Calculated properties

| Compound | Space group | System | Method | Remark | Result | expt. |
|---|---|---|---|---|---|---|
| CSi5 | P2/m | - | GGA-PBEsol | - | DOS within ~0.4 eV of EF 0.144 states/eV per atom | - |
| stephanite (Ag5S4Sb) | - | - | BEEF-vdW | - | computed largest eigenvalue gap in the neighborhood of the Fermi level 0.798 eV; computed HOMO-LUMO gap 0.798 eV | band gap 1.6 eV (stephanite) |
| Se3Zr | P2_1/m | Fe_Zr, sublattice concentration 1/8 | HSE | doubtful: it includes the strain energy of another functional's geometry | energy of substitution 4.8 eV | - |
| Co3Fe4 (0001) surface | R-3m | film 17.0 angstroms in thickness | HSE | - | net magnetic moment μ 2.5 Bohr magnetons per atom | - |
| BaGdO3 (10-10) surface | R-3c | film 5.3 angstroms in thickness | GGA-PBEsol | - | average nearest-neighbor distance 2.168 Å; separation of the film's two opposite outermost atomic planes 4.547 Å; smallest interatomic separation 2.015 Å | - |
| K4CuAgSbBi | Cm | - | PET-OMAD-S (machine-learned potential) | - | speed of sound (shear waves, polycrystal) 1.528 km/s; θD from elastic constants 157.8 K | - |
| tetragonal O3W | P4/ncc | Al_W, sublattice concentration 1/8 | r²SCAN+rVV10 | doubtful: it includes the strain energy of another functional's geometry | energy of substitution 4.8 eV | - |
| Mn4NbP2 (001) surface | P4_2/mnm | film 5.4 angstroms in thickness | r²SCAN | - | DOS within ~0.4 eV of EF 1.085 states/eV per atom | - |
| GaRh6V | P4/mmm | Ru_Rh (next to 8 Rh and 4 V), sublattice concentration 1/24 | HSE | doubtful: it includes the strain energy of another functional's geometry | energy of substitution 0.6 eV | - |
| Cd2HgSTe2 | I-4m2 | neutral Hg_S, 30-atom cell, μi = μi(pure element) | GGA-PBEsol | - | formation enthalpy 2.7 eV | - |
| LaMnO3 | Pnma | Cd_Mn, sublattice concentration 1/8 | BEEF-vdW | - | total spin magnetic moment of the cell 27 μB; largest atomic spin magnetic moment 3.909 μB | - |
| AgCl6PdTl2 | Fm-3m | - | PBEsol+DMFT | - | largest local d moment surviving at long times in the paramagnet 0.276 μB; largest instantaneous d-electron local moment 1.064 μB | - |
| As2Ca3PS3Y3 | Cm | - | HSE | - | formation energy per atom -2.0 eV atom⁻¹ | - |
| Al7AsP4Sb2 | P1 | - | r²SCAN | - | directional harmonic mean hole mass ⟨1/mh*⟩⁻¹ 0.401 m0; VRH shear modulus G 44.52 GPa; E_Hill 111.9 GPa; mixing energy relative to Al7P4Sb3 and Al7P4As3 in the R3 structure 5.828 meV atom⁻¹; Poisson's ratio (Hill) 0.257; theoretical Vickers hardness (Hv, empirical model) 6.722 GPa | - |
| In4Ga4SeTe7 | Pm | neutral Se-on-Ga antisite (site 3 of 4), 32-atom cell, from the pure elements | r²SCAN+D3(BJ) | - | formation enthalpy 1.8 eV | - |
| MgS4SeZn4 | Imm2 | - | BEEF-vdW | doubtful: it includes the strain energy of another functional's geometry | formation energy per atom -1.0 eV atom⁻¹ | - |
| Au7Pd5 (100) surface | C2/m | film 6.4 angstroms in thickness | r²SCAN | - | workfunction 5.1 eV | - |
| Al2Co3Ga (110) surface | P4/mmm | film 4.0 angstroms in thickness | PBEsol+SOC | doubtful | net magnetic moment μ 0.3 Bohr magnetons per atom | - |
| Hf4ZrTiN6 | P-1 | C substituting for N (next to 6 Hf), 1 in 12 | GGA-PBEsol | - | DOS within ~0.4 eV of EF 0.323 states/eV per atom | - |
| GaAl5As6 | C222 | Cd substituting for Al (site 1 of 3), 1 in 10 | PBEsol+D3(BJ) | - | computed largest eigenvalue gap in the neighborhood of the Fermi level 1.086 eV; computed HOMO-LUMO gap 0.000 eV | - |
| Ga2La5Ru3 | I2_13 | Zn_Ga, sublattice concentration 1/8 | r²SCAN+D3(BJ)-ATM | - | energy of substitution 0.6 eV | - |
| HfP2Sc (10-10) surface | R-3m | film 4.2 angstroms in thickness | MS0 | - | workfunction 3.9 eV | - |
| UCuGa | P63/mmc | (10-10) surface, 7.9 Å film | GGA-PBEsol | - | DOS within ~0.2 eV of EF 1.747 states/eV per atom; spin polarization near EF 44.44 %; largest atomic spin magnetic moment 1.721 μB | - |
| YFe4As2 | P42/mnm | - | r²SCAN+rVV10 | - | DOS within ~0.4 eV of EF 0.482 states/eV per atom; spin polarization near EF -55.42 %; largest atomic spin magnetic moment 2.796 μB | - |
| Sc4CSb2 | I4/mmm | neutral Sc vacancy (10-fold site), 35-atom cell, from the pure elements | HSE | doubtful: it includes the strain energy of another functional's geometry | formation enthalpy 1.1 eV | - |
| Ba2Au3Sn4Bi | P-4m2 | neutral Ba interstitial, 30-atom cell | GGA-PBEsol | - | DOS within ~0.4 eV of EF 0.400 states/eV per atom | - |
| CrMo (010) surface | Cmmm | film 10.7 angstroms in thickness | optB86b-vdW | - | DOS within ~0.2 eV of EF 0.971 states/eV per atom | - |
| Cd2HgS3 (010) surface | Cmc2_1 | film 10.8 angstroms in thickness | vdW-DF2 | doubtful: it includes the strain energy of another functional's geometry | surface energy 0.4 J/m² | - |
| Ga2AlAsSb2 | Pm | Sn substituting for Ga (site 3 of 4), 1 in 8 | r²SCAN+rVV10+SOC | doubtful: it includes the strain energy of another functional's geometry | energy of substitution 1.1 eV | - |
| Ba2O9V3 | P2_1 | Hf_V (site 3 of 3), sublattice concentration 1/6 | r²SCAN+rVV10 | - | total spin magnetic moment of the cell 1 μB | - |
| Bi2Hf3P2Ti | P3m1 | - | r²SCAN | - | volume per atom 21 A^3/atom | - |
| F6K3Sc | C2/m | - | GGA-PBEsol | - | electron effective mass m* 0.59 m0 | - |